Computed values

HSE06 predicts that AlNbO4 [P2/c] has an enthalpy of formation of -2.91 eV atom⁻¹.
r²SCAN+rVV10 gives Sc5PdNi4 [P4/mmm] (remark: doubtful: it includes the strain energy of another functional's geometry) an enthalpy of formation of -0.56 eV atom⁻¹.
r2SCAN predicts that Pb4SnSe2Te3 [Cm] has an enthalpy of formation of -0.51 eV atom⁻¹.
r²SCAN+rVV10 predicts that PtNiZn3 [C2/c] (remark: doubtful: it includes the strain energy of another functional's geometry) has an enthalpy of formation of -0.37 eV atom⁻¹.
MACE-MPA-0 (machine-learned potential) gives PtRh3Al4 [Im-3m] an enthalpy of formation of -1.06 eV atom⁻¹.
HSE06 predicts that WAs [Cmcm] (remark: doubtful: it includes the strain energy of another functional's geometry) has an enthalpy of formation of 0.15 eV atom⁻¹.
r2SCAN gives FeCoNi3 [P3m1] (remark: doubtful: it includes the strain energy of another functional's geometry) an enthalpy of formation of 0.01 eV atom⁻¹.
PBEsol gives BaSrLaFeO6 [F-43m] (remark: not the ground state) an enthalpy of formation of -2.48 eV atom⁻¹.